First-principles data

Within transition-state theory on ωB97M-V//r2SCAN+rVV10, the reaction RuCpEt(CO)2 → Ru(C5H5)Et(CO)* + CO (RuCpEt(CO)2 = dicarbonyl(cyclopentadienyl)(ethyl)ruthenium) at a full inhibitor layer of acetic acid (bound by AcOH + NH2* → C2H3O2* + NH3; 4.3 per nm²), less one molecule per cell, on amorphous Si3N4, surface groups: 4.3 NH2/nm² + 4.3 NH/nm² (A = 1.16 nm², P = 10 Pa) (remark: not checked against measurements; an unconfirmed saddle; its edge-sharing tetrahedra may be unusually reactive; one patch of a glass that a learned potential made; the slab has a lower form; with estimated vibrations) is found to have a log10 of the rate constant of the reaction from the adsorbed state in s⁻¹ (250 °C) of -6.2.

Within transition-state theory on HSE06-D3(BJ)//r2SCAN+rVV10, the reaction HfCp(NMe2)3 → Hf(C5H5)(NMe2)2* + NMe2* (HfCp(NMe2)3 = (cyclopentadienyl)tris(dimethylamido)hafnium) on a-Ta2O5 slab with 4.7 surface OH per nm² (A = 1.27 nm², P = 10 Pa) (remark: r2SCAN+rVV10 missed its lab check on sticking probabilities; one patch of a glass that a learned potential made; the slab has a lower form; with estimated vibrations) is found to have a log10 of the rate constant of the reaction from the adsorbed state in s⁻¹ (250 °C) of 9.9.

Within transition-state theory on HSE06-D3(BJ)//r2SCAN+rVV10, the reaction O-[C3H9Si]* + Ru(EtCp)2 → O-Ru(EtCp)* + [C3H9Si]EtCp (Ru(EtCp)2 = bis(ethylcyclopentadienyl)ruthenium) at a full inhibitor layer of (dimethylamino)trimethylsilane (bound by SiMe3(NMe2) + H* → SiC3H9* + C2H7N; 2.5 per nm²) on a-HfO2 slab with 6.7 surface OH per nm² (A = 1.19 nm², P = 10 Pa) (remark: not checked against measurements; from a constrained structure, not a true saddle; one patch of a glass that a learned potential made; with estimated vibrations) is found to have a log10 of the rate constant of the reaction from the adsorbed state in s⁻¹ (250 °C) of -38.5.

Within transition-state theory on rev-vdW-DF2//r2SCAN+rVV10, the reaction MoOCl4 → MoCl4* + O* on Ru(0001)-(2×2)-O (0.25 ML, hcp sites) (A = 1.01 nm², P = 10 Pa) (remark: this method missed its lab check on sticking probabilities; a higher saddle may lie on the way; with estimated vibrations) is found to have a log10 of the rate constant of the reaction from the adsorbed state in s⁻¹ (250 °C) of 5.9.

Within transition-state theory on optB88-vdW//r2SCAN+rVV10, the reaction SiH2Cl2 → SiH2Cl* + Cl* (opening one of the surface's Si-Ge bonds) on Si0.5Ge0.5(100)-(2×1):Cl (1 Cl per dimer atom) (A = 1.22 nm², P = 10 Pa) (remark: r2SCAN+rVV10 missed its lab check on sticking probabilities; a lower path may exist; one random arrangement of the alloy; with estimated vibrations) is found to have a log10 of the rate constant of the reaction from the adsorbed state in s⁻¹ (250 °C) of -10.0.

Within transition-state theory on rev-vdW-DF2//r2SCAN+rVV10, the reaction Mo(CO)6 → Mo(CO)5* + CO* at a full inhibitor layer of acetic acid (bound by AcOH → C2H3O2* + ½ H2; 7.4 per nm²) on bare W(110) (1.48 nm² cell, gas at 10 Pa) (remark: not checked against measurements; a structure isn't fully relaxed; from a constrained structure, not a true saddle; the inhibitors move aside, over an unknown barrier; with estimated vibrations) is found to have a log10 of the rate constant of the reaction from the adsorbed state in s⁻¹ (250 °C) of -50.0.

Within transition-state theory on rev-vdW-DF2//r2SCAN+rVV10, the reaction O-H* + Ru(tmm)(CO)3 → O-Ru(CO)3(tmm·H)* (Ru(tmm)(CO)3 = tricarbonyl(trimethylenemethane)ruthenium) at a full inhibitor layer of butanethiol (bound by BuSH + OH* → C4H9S* + H2O; 3.0 per nm²), less one molecule per cell, on hydroxylated m-ZrO2(-111) with 4.5 × 10¹⁴ bridging OH/cm² (A = 1.33 nm², P = 10 Pa) (remark: not checked against measurements; an unconfirmed saddle; with estimated vibrations) is found to have a log10 of the rate constant of the reaction from the adsorbed state in s⁻¹ (250 °C) of -1.1.

The reaction O-[C3H9Si]* + SiH(NMe2)3 → O-SiH(NMe2)2* + [C3H9Si]NMe2 (SiH(NMe2)3 = tris(dimethylamino)silane) at a full inhibitor layer of (dimethylamino)trimethylsilane (bound by SiMe3(NMe2) + H* → SiC3H9* + C2H7N; 2.8 per nm²) on a-SiO2 slab with 4.1 surface OH per nm² (A = 1.45 nm², P = 10 Pa) was studied in transition-state theory on optB88-vdW//r2SCAN+rVV10 (remark: not checked against measurements; one patch of a glass that a learned potential made; the slab has a lower form; with estimated vibrations), where its log10 of the rate constant of the reaction from the adsorbed state in s⁻¹ (250 °C) equals -16.2.

Within transition-state theory on rev-vdW-DF2//r2SCAN+rVV10, the reaction [I]* + Ru(EtCp)2 → EtCp* + [I]Ru(EtCp) (Ru(EtCp)2 = bis(ethylcyclopentadienyl)ruthenium) at a full inhibitor layer of iodoethane (bound by EtI → C2H5* + I*; 2.7 per nm²), less one molecule per cell, on clean Cu(111) (A = 1.48 nm², P = 10 Pa) (remark: not checked against measurements; an unconfirmed saddle; with estimated vibrations) is found to have a log10 of the rate constant of the reaction from the adsorbed state in s⁻¹ (250 °C) of -5.1.

Within transition-state theory on rev-vdW-DF2//r2SCAN+rVV10, the reaction O-[C3H9Si]* + WCl5 → O-WCl4* + [C3H9Si]Cl at a full inhibitor layer of (dimethylamino)trimethylsilane (bound by SiMe3(NMe2) + H* → SiC3H9* + C2H7N; 2.7 per nm²), less one molecule per cell, on a-Al2O3 slab with 7.2 surface OH per nm² (A = 1.11 nm², P = 10 Pa) (remark: not checked against measurements; one patch of a glass that a learned potential made; the slab has a lower form; with estimated vibrations) is found to have a log10 of the rate constant of the reaction from the adsorbed state in s⁻¹ (400 °C) of 1.8.

The reaction Mo(PhEt)2 → C16H19Mo* + H* (by C-H scission, on the surface's metal atoms; Mo(PhEt)2 = bis(ethylbenzene)molybdenum) at a full inhibitor layer of butanethiol (bound by BuSH → C4H9S* + ½ H2; 5.6 per nm²), less one molecule per cell, on bare TiN(100) (1.78 nm² cell, gas at 10 Pa) was studied in transition-state theory on optB88-vdW//r2SCAN+rVV10 (remark: not checked against measurements; a structure isn't fully relaxed; from a constrained structure, not a true saddle; its electronic state is in doubt; the reference layer relaxed to a lower form; with estimated vibrations), where its log10 of the rate constant of the reaction from the adsorbed state in s⁻¹ (250 °C) equals -19.5.

The reaction Ru(tmm)(CO)3 → Ru(tmm)(CO)2* + CO (Ru(tmm)(CO)3 = tricarbonyl(trimethylenemethane)ruthenium) at a full inhibitor layer of butylphosphonic acid (bound by BuPO3H2 + H* → PC4H10O3* + H2; 5.1 per nm²), less one molecule per cell, on H/Si(100)-(2×1) at one H per dimer atom (A = 1.18 nm², P = 10 Pa) was studied in transition-state theory on optB88-vdW//r2SCAN+rVV10 (remark: not checked against measurements; from a constrained structure, not a true saddle; with estimated vibrations), where its log10 of the rate constant of the reaction from the adsorbed state in s⁻¹ (250 °C) equals -45.3.

Within transition-state theory on rev-vdW-DF2//r2SCAN+rVV10, the reaction [CH3S]* + MoO2Cl2 → Cl* + [CH3S]MoO2Cl at a full inhibitor layer of methanethiol (bound by MeSH → CH3S* + ½ H2; 7.8 per nm²) on clean Mo(110) (A = 1.54 nm², P = 10 Pa) (remark: not checked against measurements; an unconfirmed saddle; the adsorbed precursor is ionized, so this holds only at about one per cell; with estimated vibrations) is found to have a log10 of the rate constant of the reaction from the adsorbed state in s⁻¹ (400 °C) of -2.5.

The reaction [C5H7O2]* + HfCl4 → Cl* + [C5H7O2]HfCl3* at a full inhibitor layer of acetylacetone (enol) (bound by Hacac + OH* → C5H7O2* + H2O; 2.0 per nm²) on a-TiO2 slab with 4.1 surface OH per nm² (A = 1.46 nm², P = 10 Pa) was studied in transition-state theory on optB88-vdW//r2SCAN+rVV10 (remark: not checked against measurements; a higher saddle may lie on the way; one patch of a glass that a learned potential made; with estimated vibrations), where its log10 of the rate constant of the reaction from the adsorbed state in s⁻¹ (250 °C) equals 1.0.

The reaction [C4H12NSi]* + Ru(tmm)(CO)3 → [C4H12NSi]Ru(tmm)(CO)2* + CO (Ru(tmm)(CO)3 = tricarbonyl(trimethylenemethane)ruthenium) at a full inhibitor layer of bis(dimethylamino)dimethylsilane (bound by SiMe2(NMe2)2 + H* → SiC4H12N* + C2H7N; 1.4 per nm²), less one molecule per cell, on Cu2O(100) with a bridging OH density of 5.6 nm⁻², as a model of the native oxide on Cu (A = 1.43 nm², P = 10 Pa) was studied in transition-state theory on rev-vdW-DF2//r2SCAN+rVV10 (remark: not checked against measurements; an unconfirmed saddle; with estimated vibrations), where its log10 of the rate constant of the reaction from the adsorbed state in s⁻¹ (250 °C) equals -7.3.

The reaction O-H* + Ru(tmm)(CO)3 → O-Ru(CO)3(tmm·H)* (Ru(tmm)(CO)3 = tricarbonyl(trimethylenemethane)ruthenium) at a full inhibitor layer of (dimethylamino)trimethylsilane (bound by SiMe3(NMe2) + H* → SiC3H9* + C2H7N; 3.4 per nm²), less one molecule per cell, on amorphous InGaZnO4 with 6.9 OH per nm² (1.16 nm² cell, gas at 10 Pa) was studied in transition-state theory on HSE06-D3(BJ)//r2SCAN+rVV10 (remark: not checked against measurements; from a constrained structure, not a true saddle; one patch of a glass that a learned potential made; the slab has a lower form; the true top may be higher; with estimated vibrations), where its log10 of the rate constant of the reaction from the adsorbed state in s⁻¹ (250 °C) equals -6.1.